Simulation summary

CdZn₂S₂Se in #36 | LDA | calculated E_g: 1.26 eV
Zr₂MoWGe₄Si₄ in #21 | r2SCAN | calculated E_g: 0.00 eV
CdAgZn in #187 | PBEsol | calculated E_g: 0.00 eV
Mg₃Y₃PdSi₂ in #189 | r2SCAN | calculated E_g: 0.00 eV
TaRhPdAg in Pmmm | HSE06 | calculated E_g: 0.00 eV
Ge₃Si₃C₂ in #25, at 3 gigapascals | PBEsol | calculated E_g: 0.00 eV
In₃Ga₂P₃As₂ in #44, +1% equibiaxial strain in (001) | HSE06 | calculated E_g: 1.10 eV
Pb3ZnSTe3 in Amm2 | HSE06 | calculated E_g: 1.18 eV